monoclinic NbTeS [P2/m] by vdW-DF3-opt2 (remark: doubtful: it includes the strain energy of another functional's geometry) -> ΔH_mix relative to NbTe2 (P-3m1) and NbS2 (P-3m1) -6.889 meV/atom